First-principles data

r2SCAN gives a Ga atom (bonded to 4 O; 3.80 Å from the defect) at an O vacancy holding one H (charge +1; as H on metal; the missing O was bonded to 3 In; nearest metals In at 2.1 Å, In at 2.1 Å, In at 2.2 Å, Zn at 2.9 Å and Ga at 3.4 Å) in amorphous InGaZnO$_4$ cooled from the melt at 3 K/ps (remark: not checked against measurements; a learned potential made the glass; without the cell's charged background, about 0.2 eV higher per unit of positive charge; with the core hole its sign may differ) an initial-state Ga 1s binding-energy shift (relative to its element's mean in the defect-free film) of -0.01 eV and an initial-state Ga 1s binding-energy shift (relative to the same atom without the defect) of 0.17 eV.